Calculated properties

According to r2SCAN on HSE06 geometries, a B–C defect pair (B_{Si}–C_{Si}) in β-Si3N4 (charge 0, spin 1/2, about C1 symmetry, nucleus: N with 3 Si at 1.74 to 1.75 Å, 2.76 Å from the atom with the most spin) has a ¹⁴N nuclear quadrupole coupling constant of -1.85 MHz and a spin-up minus spin-down electron count in the atom's Voronoi cell of 0.075 electrons.